Simulation summary

- aluminum nitride, vanadium-for-Al substitution, charge +1, spin 1/2, about Cs symmetry, nucleus: Al with 4 N at 1.87 to 1.92 Å, 3.15 Å from the atom with the most spin, mean of 2 alike: r2SCAN on HSE06 geometries (remark: sensitive to the k-mesh; the isotropic part lacks core polarization) isotropic ²⁷Al hyperfine coupling a 15.0 MHz, axial ²⁷Al hyperfine coupling b (A∥ = a + 2b) 1.33 MHz
- θ-Al2O3 (C2/m), vacancy of O next to a vacancy of O, charge +1, spin 1/2, on the O site with 3 Al at a mean 1.83 Å and the O site with 3 Al at a mean 1.79 Å, about C1 symmetry, nucleus: Al with 2 O at 1.78 to 1.81 Å, with the most spin: DD-PBE0 on HSE06 geometries (remark: this charge is never the stable one; the isotropic part lacks core polarization) isotropic ²⁷Al hyperfine coupling a -16.5 MHz, axial ²⁷Al hyperfine coupling b (A∥ = a + 2b) 27.6 MHz